Formula  Symmetry  Method  net magnetization [μB/atom]
Li2BeSiS4  P-42m  r²SCAN  0.0
CuRbSe  P6₃/mmc  r2SCAN+rVV10  0.0
KLi₂S₄Ta  I-42m  r2SCAN+rVV10  0.0
BF₇RbSb  P2₁3  r²SCAN  0.0
BaKP  P-62m  r²SCAN  0.0
AsPbTl  P-3m1  r²SCAN  0.0
matlockite-type yttrium oxychloride  -  HSE06  0.0
CuKTe₃Zr  Cmcm  HSE06+D3  0.0
BrCl₂InK₂  Immm  optB86b-vdW  0.0
AlPa₅Sb₃  P6₃/mcm  r2SCAN+rVV10  0.1
CuS2  Pa-3  r²SCAN  0.0
AlSnF5  Immm  r²SCAN  0.0
potassium thioantimonate  R3c  r²SCAN  0.0
Al₄C₅Y₃  P6₃/mmc  r²SCAN  0.1
CsNiCrI6  F-43m  r2SCAN+rVV10  0.6
AlSiY  Cmcm  optB86b-vdW  0.0
hafnium oxide  C2/m  r²SCAN  0.0
HfO₄Sn  P2/c  HSE06  0.0
ZrI2  P63/mmc  r2SCAN+rVV10  0.0
ThOsBe  P4/nmm  r2SCAN+rVV10  0.0
B₂O₆TiZn  R-3  r2SCAN+rVV10  0.0
AlSc₂Tc  Fm-3m  r²SCAN  0.0
Br₈CdF₃₂Rb₆  P222  r2SCAN+rVV10  0.0
GaTeI  P3m1  r2SCAN+rVV10  0.0